Simulation summary

| Crystal | Symmetry | Case | Method | Remark | Result |
|---|---|---|---|---|---|
| 3C-silicon carbide | F-43m | interstitial Ru diffusion, doubly positive | r²SCAN | - | migration barrier (in all three dimensions) 3.18 eV |
| Al2O3 | - | Co migration by the interstitial mechanism, corundum, charge +3 | RPA+ on HSE06's orbitals | At the highest saddle the closed shell isn't the lowest electronic state; If the spin changes on the way, to 4 unpaired electrons, the barrier in r2SCAN in the smaller cell could be as low as 4.15 eV; If the spin changes on the way, to 2 unpaired electrons, the barrier in r2SCAN could be as low as 3.87 eV; If the spin changes on the way, to 2 unpaired electrons, the barrier in HSE06 could be as low as 3.60 eV; this method missed its lab check | migration barrier (along [0 0 1]) 4.57 eV |